Computed values

Calculations on a surface Ir atom (bonded to 9 Ir, and to Br of the adsorbate; 0.1 Å above the adsorbate-free surface's top heavy atom; one of 3 alike) beside intact adsorbed SiBr4 on uncovered (111) face of iridium (surface coverage 0.98 nm⁻²) with PBEsol ΔSCF on r²SCAN+rVV10 geometries (remark: its lab check passed, but had no case like this; at best metastable, as a reacted form is lower) yield a binding energy of the Ir 4f7/2 photoemission line (zero at the Fermi level, calibrated using one measured line) of 60.62 eV and an Ir 4f7/2 chemical shift referenced to the substrate's own Ir 4f7/2 line of -0.19 eV.